Computed values

| Crystal | System | Functional | Quantum tunnelling correction factor at 100 °C from the Eckart model for the highest transition state | Quantum tunnelling correction factor at 200 °C from the Eckart model for the highest transition state | Quantum tunnelling correction factor at 300 °C from the Eckart model for the highest transition state | Quantum tunnelling correction factor at 400 °C from the Eckart model for the highest transition state |
|---|---|---|---|---|---|---|
| gas-phase ligand exchange Ir(MeCp)(chd) + AlH3 → IrH(chd) + AlH2(MeCp) | chd: 1,3-cyclohexadiene | ωB97M-V//ωB97X-D3(BJ) | 1 | 1 | 1 | 1 |
| gas-phase reaction TaF5 + CH3OH → Ta(CH3O)F4 + HF | - | ωB97M-V//ωB97X-D3(BJ) | 1 | 1 | 1 | 1 |